Simulation summary

Crystal & Case & Theory & Remark & out-of-plane polar shift between the cation and anion sublattices at cation layer 1 [Å] & out-of-plane polar shift between the cation and anion sublattices at cation layer 2 [Å] & out-of-plane polar shift between the cation and anion sublattices at cation layer 3 [Å] & out-of-plane polar shift between the cation and anion sublattices at cation layer 4 [Å] & out-of-plane polar shift between the cation and anion sublattices at cation layer 5 [Å] & out-of-plane polar shift between the cation and anion sublattices at cation layer 6 [Å] \\
\hline
a shorted capacitor of wurtzite Ga0.67Sc0.33N (0001) between V-ended VN(111) electrodes & 8 cation planes thick, ordered alloy with zigzag chains of the rarer cation, rock-salt VN strained to fit the film, single domain, planes counted from the interface that the polarization points away from & r2SCAN+rVV10 & not checked against measurements; an interface reacted & 1.16 & 0.59 & 0.58 & 0.59 & 0.60 & 0.61 \\